## BaRuP (P4/nmm)
MACE-MPA-0 (machine-learned potential) results
minimum optical phonon frequency ω_min at the Γ point (imaginary modes negative): 56.35 cm^-1